ωB97X-D3(BJ) run on gaseous RuH2(PF3)3⁻, doublet, anion of: dihydridotris(trifluorophosphine)ruthenium finished: smallest P-Ru-P angle = 98 degrees, largest P-Ru-P angle = 105 degrees